1. BaHfN2 (I-42d): GGA-PBEsol (remark: without LO-TO splitting) top optical phonon 804 cm⁻¹
2. ZrMnCo3Cu (R3m): r²SCAN (remark: doubtful) energy of formation -0.14 eV per atom